Simulation summary

Task: estimate the r2SCAN ΔSCF on r2SCAN+rVV10 geometries result for a surface Hf atom (bonded to 6 O, and to Cl of the adsorbate; 1.5 Å below the adsorbate-free surface's top heavy atom; one of 2 alike) beside intact adsorbed Si2Cl6 on hydroxylated monoclinic HfO₂(1̄11) surface (2.3 terminal OH/nm², 2.3 bridging OH/nm²) (surface coverage 0.76 nm⁻²) (remark: its lab check passed, but had no case like this; partly dissociated, with a bond stretched by over 18%; its calibration, in a metal, may not carry over; at best metastable, as a reacted form is lower; less sure for a transition metal in a compound).
Answer: Hf 4f7/2 core-electron binding energy (CEBE) from the adsorbate-free substrate's vacuum level on a scale anchored to one measured line 21.56 eV

Q: What does PBEsol ΔSCF on r2SCAN+rVV10 geometries give for a Hf atom (in Cl3H2HfO3Ti; bonded to 3 O, and to 2 O of the surface) of the adsorbed product of the step Hf-O-H* + TiCl4 → Hf-O-TiCl3* + HCl (earlier: HfCl4 binds at O-H and loses Cl as HCl, then H2O replaces the grafted group's Cl with OH, releasing HCl (three times)) on α-cristobalite SiO₂(101) slab with single (Q3) silanols at a coverage of 4.9 nm⁻² (surface coverage 0.61 nm⁻²) (remark: its lab check passed, but had no case like this; its calibration, in a metal, may not carry over; the product may have lower forms; less sure for a transition metal in a compound)?
A: The Hf 4f7/2 core-electron binding energy (CEBE) from the adsorbate-free substrate's vacuum level on a scale anchored to one measured line is 22.77 eV.

Q: What does HSE06 ΔSCF on r2SCAN+rVV10 geometries give for a Hf atom (bonded to 4 Cl, and to 2 N of the surface) of intact adsorbed HfCl4 on amorphous Si₃N₄ (NH₂: 4.3 nm⁻², NH: 4.3 nm⁻²) (surface coverage 0.86 nm⁻²) (remark: its lab check passed, but had no case like this; one small patch, and a learned potential made the glass; the surface is metastable, as it has a lower form; its calibration, in a metal, may not carry over; less sure, as electrons probably drifted into a level that the hole pulls down; less sure for a transition metal in a compound)?
A: The Hf 4f7/2 core-electron binding energy (CEBE) from the adsorbate-free substrate's vacuum level on a scale anchored to one measured line is 21.22 eV.